DFT results

PBEsol gives 2H-SiC in P6_3mc a relative energy E_rel (reference: R3m structure) of 3.14 meV atom⁻¹.